With r2SCAN meta-GGA, we obtain for CuGd in Pm-3m a calculated band-gap energy of 0.00 eV.
With DFT (PBEsol), we obtain for ordered Sr0.5Ca1.5ZnN2 in Amm2 ((001)-plane biaxial strain: +1.5%) an electron effective mass m* of 1.32 m₀.